DFT results

formula & symmetry & system & theory & remark & result \\
\hline
monoclinic Nd₅NSe₄(31-2) surface & C2/m & - & r²SCAN & on (31−2), with the saddle 0.23 eV below the gas & DFT-r2SCAN reaction barrier for NH₃ dissociation starting from the free molecule and clean surface 0.00 eV \\
monoclinic GaY₅Te₄(31-2) surface & C2/m & - & r²SCAN & on (31−2), with the saddle 0.11 eV below the gas & DFT-r2SCAN reaction barrier for NH₃ dissociation starting from the free molecule and clean surface 0.00 eV \\
Y15Ga3TeS11 & P1 & (-231) surface & r²SCAN & on the first side of (−231), with the saddle 0.17 eV below the gas & DFT-r2SCAN reaction barrier for NH₃ dissociation starting from the free molecule and clean surface 0.00 eV \\
rhombohedral La₃Te₃S(02-21) surface & R3c & - & r²SCAN & on the first side of (02−21), next to La & DFT-r2SCAN reaction barrier for NH₃ dissociation starting from the free molecule and clean surface 0.08 eV; energy barrier for NH₃ dissociation from the molecularly adsorbed state (r²SCAN) 1.02 eV; transition-state energy ETS for dissociative adsorption of NH₃ (r²SCAN) 0.08 eV; r²SCAN co-adsorption energy of adjacent NH₃ fragments -1.57 eV \\
hexagonal CuBaP(10-12) surface & P6₃/mmc & - & r²SCAN & on (10−12), nearest to Ba and P & DFT-r2SCAN reaction barrier for NH₃ dissociation starting from the free molecule and clean surface 0.01 eV; energy barrier for NH₃ dissociation from the molecularly adsorbed state (r²SCAN) 0.77 eV; transition-state energy ETS for dissociative adsorption of NH₃ (r²SCAN) 0.01 eV; r²SCAN co-adsorption energy of adjacent NH₃ fragments -0.77 eV \\
orthorhombic Ti₂SrN₃(010) surface & Immm & - & r²SCAN & on (010), with the saddle 0.16 eV below the gas & DFT-r2SCAN reaction barrier for NH₃ dissociation starting from the free molecule and clean surface 0.00 eV \\
cubic Hf₃UC₄(100) surface & Pm-3m & - & r²SCAN & on the UHfC2 side of (100), with the saddle 0.03 eV below the gas & DFT-r2SCAN reaction barrier for NH₃ dissociation starting from the free molecule and clean surface 0.00 eV \\
tetragonal Re₂Ti₃O₁₀(110) surface & P4₂/mnm & - & the study of a molecule's splitting in DFT (r2SCAN, on a path from the gas that only a learned potential relaxed) & on (110) & DFT-r2SCAN reaction barrier for NH₃ dissociation starting from the free molecule and clean surface 0.00 eV \\
tetragonal AlAu₂ThSi(112) surface & P4/nmm & - & r²SCAN & on (112), with the saddle 0.21 eV below the gas & DFT-r2SCAN reaction barrier for NH₃ dissociation starting from the free molecule and clean surface 0.00 eV \\
tetragonal CuLaGeN(001) surface & P4/nmm & - & r²SCAN & on (001), with the saddle 0.39 eV below the gas & DFT-r2SCAN reaction barrier for NH₃ dissociation starting from the free molecule and clean surface 0.00 eV \\
triclinic VAl₂₃Te₁₄S₂₂(010) surface & P1 & - & r²SCAN & on the second side of (010), with the saddle 0.58 eV below the gas & DFT-r2SCAN reaction barrier for NH₃ dissociation starting from the free molecule and clean surface 0.00 eV \\
Sc6GeC2Se3 & C2/m & (10-1) surface & r²SCAN & on (10−1), with the saddle 0.25 eV below the gas & DFT-r2SCAN reaction barrier for NH₃ dissociation starting from the free molecule and clean surface 0.00 eV \\
monoclinic SnCa₄Ge(100) surface & P2₁/m & - & r²SCAN & on (100), with the saddle 0.05 eV below the gas & DFT-r2SCAN reaction barrier for NH₃ dissociation starting from the free molecule and clean surface 0.00 eV \\
Ba5Sn3O & I4/mcm & (100) surface & r²SCAN & on (100), N next to Ba, H to Ba and Sn & DFT-r2SCAN reaction barrier for NH₃ dissociation starting from the free molecule and clean surface 0.09 eV; energy barrier for NH₃ dissociation from the molecularly adsorbed state (r²SCAN) 0.82 eV; transition-state energy ETS for dissociative adsorption of NH₃ (r²SCAN) 0.09 eV \\
CoSc5S4 & I4/m & (001) surface & r²SCAN & on (001), with the saddle 0.47 eV below the gas & DFT-r2SCAN reaction barrier for NH₃ dissociation starting from the free molecule and clean surface 0.00 eV \\
full-Heusler GaHfCo₂(110) surface & - & - & r²SCAN & on (110), with the saddle 0.47 eV below the gas & DFT-r2SCAN reaction barrier for NH₃ dissociation starting from the free molecule and clean surface 0.00 eV \\
orthorhombic AlZnCa₂(011) surface & Pmc2₁ & - & r²SCAN & on the second side of (011), with the saddle 0.14 eV below the gas & DFT-r2SCAN reaction barrier for NH₃ dissociation starting from the free molecule and clean surface 0.00 eV \\
cubic InCdBa₂(110) surface & Fm-3m & - & r²SCAN & on (110), N next to Ba, H to Ba and In & DFT-r2SCAN reaction barrier for NH₃ dissociation starting from the free molecule and clean surface 0.46 eV; energy barrier for NH₃ dissociation from the molecularly adsorbed state (r²SCAN) 1.06 eV; transition-state energy ETS for dissociative adsorption of NH₃ (r²SCAN) 0.46 eV; r²SCAN co-adsorption energy of adjacent NH₃ fragments -0.76 eV \\
SrCa3Zr16C12N8 & R-3m & (0001) surface & r²SCAN & on (0001), with the saddle 0.77 eV below the gas & DFT-r2SCAN reaction barrier for NH₃ dissociation starting from the free molecule and clean surface 0.00 eV \\
hexagonal AgCaP(10-11) surface & P6₃/mmc & - & r²SCAN & on (10−11), with the saddle 0.06 eV below the gas & DFT-r2SCAN reaction barrier for NH₃ dissociation starting from the free molecule and clean surface 0.00 eV \\
Sc4Ge2C & I4/mmm & (001) surface & r²SCAN & on (001), N next to Sc, H to Ge and Sc & DFT-r2SCAN reaction barrier for NH₃ dissociation starting from the free molecule and clean surface 0.05 eV; energy barrier for NH₃ dissociation from the molecularly adsorbed state (r²SCAN) 1.13 eV; transition-state energy ETS for dissociative adsorption of NH₃ (r²SCAN) 0.05 eV \\